{"formula": "CoCu₃", "sg": "No. 25", "xc": "DFT-PBEsol", "theoretical bandgap energy [eV]": 0.0}
{"formula": "titanium aluminum carbide 312 MAX phase", "case": "+1.5% uniaxial deformation along [0001]", "xc": "DFT-PBEsol", "theoretical bandgap energy [eV]": 0.0, "lab value": "unstrained Ti3AlC2 (MAX phase, P63/mmc): band gap 0 eV (a metal, no gap)"}
{"formula": "B4N3As", "sg": "Imm2", "xc": "PBE+D3(BJ)", "theoretical bandgap energy [eV]": 0.2}
{"formula": "Al₁₀WNb", "sg": "No. 149", "xc": "rSCAN", "theoretical bandgap energy [eV]": 0.0}
{"formula": "WMo3S8", "sg": "Pmm2", "case": "+0.75% biaxial strain in the (010) plane", "xc": "HSE06@PBE", "theoretical bandgap energy [eV]": 1.3}
{"formula": "Pb₃Si₂C₃", "sg": "No. 6", "xc": "PBE+D3", "theoretical bandgap energy [eV]": 0.0}
{"formula": "zinc blende cadmium sulphide", "sg": "No. 216", "xc": "DFT-PBE", "theoretical bandgap energy [eV]": 1.2, "lab value": "band gap 2.48 eV (cubic)"}
{"formula": "Cd2PI", "case": "sheet", "xc": "rSCAN", "theoretical bandgap energy [eV]": 0.9}
{"formula": "SnSiO₄", "sg": "No. 65", "xc": "mBJ", "theoretical bandgap energy [eV]": 3.6}
{"formula": "SnGeO₄", "sg": "No. 65", "xc": "DFT-PBEsol", "theoretical bandgap energy [eV]": 1.0}
{"formula": "bütschliite CaK₂C₂O₆", "case": "+3% isotropic strain within the (0001) plane", "xc": "DFT (r2SCAN)", "theoretical bandgap energy [eV]": 4.9}
{"formula": "MnWSi2", "sg": "Amm2", "xc": "revPBE", "theoretical bandgap energy [eV]": 0.0}
{"formula": "Ga₄Se₃S", "sg": "No. 156", "case": "(0001) plane strained biaxially by -4.5%, remaining dimensions unchanged", "xc": "HSE06@PBE", "theoretical bandgap energy [eV]": 2.1}
{"formula": "ZrGe2Si3N8", "sg": "C2", "xc": "PBE0@PBE", "theoretical bandgap energy [eV]": 4.0}
{"formula": "Hf₄ZrN₅", "sg": "No. 71", "xc": "DFT (r2SCAN)", "theoretical bandgap energy [eV]": 0.0}
{"formula": "Al₂InSc₂N₅", "sg": "No. 160", "case": "R3m configuration, 25% heteroatomic pairs", "xc": "DFT-PBEsol", "theoretical bandgap energy [eV]": 1.2}
{"formula": "CdSnO2", "sg": "I4mm", "xc": "PBE+D3(BJ)", "theoretical bandgap energy [eV]": 0.7}
{"formula": "Ga₃In₂Sb₅", "sg": "No. 44", "case": "-1.2% uniaxial deformation along [100]", "xc": "optB88-vdW", "theoretical bandgap energy [eV]": 0.0, "lab value": "unstrained Ga0.6In0.4Sb (alloy, F-43m): band gap 0.4 eV (polycrystal, 300 K, electrical and optical)"}
{"formula": "Ga₃Pb₃Ca₂", "sg": "No. 115", "xc": "PW91", "theoretical bandgap energy [eV]": 0.0}
{"formula": "InBN2", "sg": "Pmn21", "xc": "PW91", "theoretical bandgap energy [eV]": 1.1}
{"formula": "spinel Ni₂MgO₄", "case": "in the ferromagnetic phase", "xc": "DFT (r2SCAN)", "theoretical bandgap energy [eV]": 0.0}
{"formula": "W₄Se₇Te", "sg": "No. 156", "case": "-3% isotropic strain within the (0001) plane", "xc": "PBE0@PBE", "theoretical bandgap energy [eV]": 1.8}
{"formula": "Tl₂La", "sg": "No. 194", "xc": "PBE+D3(BJ)", "theoretical bandgap energy [eV]": 0.0}
{"formula": "PbTiSr₂O₆", "sg": "No. 123", "case": "with the lattice vectors of Ba₂TiPbO₆", "xc": "DFT (r2SCAN)", "theoretical bandgap energy [eV]": 1.1}
{"formula": "NaAgBr₂", "sg": "No. 166", "xc": "PBE+D3", "theoretical bandgap energy [eV]": 2.1}
{"formula": "GeS", "case": "sheet", "xc": "DFT-PBEsol", "theoretical bandgap energy [eV]": 1.2}
{"formula": "Mo2SSe3", "sg": "P-3m1", "case": "P-3m1 order with 20% unlike pairs", "xc": "GFN1-xTB (tight binding)", "remark": "doubtful: it relaxed to a cell whose proportions differ from the given one's by over 8%", "theoretical bandgap energy [eV]": 0.3}
{"formula": "Ga₃InZn₂O₈", "sg": "No. 166", "xc": "PBE0@PBE", "theoretical bandgap energy [eV]": 4.4}
{"formula": "FeMn₅Ge₂", "sg": "No. 38", "case": "shear strain of +1.5% between the [100] and [010] directions", "xc": "DFT-PBEsol", "theoretical bandgap energy [eV]": 0.0}
{"formula": "Al₂GaScO₆", "sg": "No. 146", "case": "R3 configuration, 50% heteroatomic pairs", "xc": "DFT-PBEsol", "theoretical bandgap energy [eV]": 4.4}
{"formula": "Zn₆MgO₇", "sg": "No. 160", "case": "+2% isotropic strain within the (0001) plane", "xc": "PBEsol+D3(BJ)", "theoretical bandgap energy [eV]": 1.0}
{"formula": "AlSc₄N₅", "sg": "No. 166", "xc": "DFT-PBEsol", "remark": "doubtful: the gap is so narrow that the bands may be crossed or inverted", "theoretical bandgap energy [eV]": 0.1}